Computed values

thenardite (Na2SO4)
functional: DFT-PBEsol
theoretical electronic band gap: 5.10 eV

InAl2As3 (P3m1), (0001) in-plane biaxial strain of -3%, no out-of-plane cell relaxation
functional: revPBE+D3(BJ)
theoretical electronic band gap: 0.91 eV

Ni7Au (P4/mmm), (001) biaxial strain, ε = -4.5%
functional: EAM (force field)
ΔE vs. the undeformed cell: 33.24 meV/atom
average in-plane normal stress (+ tensile, − compressive): -11.10 GPa

InGaAl2O6 (Cm)
functional: DFT-PBEsol
shortest In–X distance (X in the first shell): 2.095 angstrom
longest In–neighbour distance in the first coordination sphere: 2.205 angstrom

InB5Al2N8 (I-4m2)
functional: DFT (r2SCAN)
direction-averaged hole mass m_h (harmonic mean): 0.870 m_e

Fe2CoPt (Amm2), uniaxial [001] strain of +3%, laterally clamped
functional: DFT-PBE
average nearest-neighbor distance: 2.581 angstrom
shortest Co–X distance (X in the first shell): 2.531 angstrom
longest Co–neighbour distance in the first coordination sphere: 2.702 angstrom

rock-salt HfN (Fm-3m), (001) biaxial strain, ε = -3%
functional: MACE-MPA-0 (machine-learned potential)
ΔE vs. the undeformed cell: 42.23 meV/atom
average in-plane normal stress (+ tensile, − compressive): -21.16 GPa

Pb2ZrNbO6 (Fm-3m), (001) biaxial strain, ε = +1.6%
functional: DFT-PBE
DOS within ~0.2 eV of E_F: 0.365 states/eV per atom